DFT results

lone Mo ad-atom on Zr(0001) | GGA-PBEsol (remark: functionals disagree on its spin) | nearest-neighbour distance to Zr at the saddle point for the most facile hop 2.39 angstrom | perpendicular height at the transition state for the most favourable hop, referenced to the clean surface's highest atom 1.57 angstrom | magnitude of the Hirshfeld atomic spin population N↑ − N↓ of the adatom at the easiest hop's saddle point 0.00 μ_B
single Rh adatom on Rh(111) with a 3:1 Rh:Zr mixed surface layer | GGA-PBEsol (remark: the added element's arrangement is assumed) | nearest-neighbour distance to Zr at the saddle point for the most facile hop 2.38 angstrom | perpendicular height at the transition state for the most favourable hop, referenced to the clean surface's highest atom 1.80 angstrom | Bader charge at the transition state for the most favourable hop -0.32 e | magnitude of the Hirshfeld atomic spin population N↑ − N↓ of the adatom at the easiest hop's saddle point 0.00 μ_B
single Ru adatom on the Cu(100) surface alloy with 25 at.% Zr in the outermost layer | r2SCAN+rVV10 (remark: a lower site may have been missed; the adatom is metastable, as it's lower once it enters or rearranges the surface; probably depends on the cell's size; the added element's arrangement is assumed) | shortest adatom–Zr bond length at the global-minimum site 2.19 angstrom | zad − z_top(clean) at the lowest-energy site 1.20 angstrom | Bader charge at the preferred adsorption site -0.58 e | unsigned Hirshfeld spin moment of the adatom in its ground-state adsorption site 0.00 μ_B